First-principles data

compound  symmetry  method  cell volume per atom [A^3/atom]
Ir2Si  Fm-3m  AM05  14.6
BaPt₂Ni  R3̄m  r2SCAN+rVV10+SOC  22.7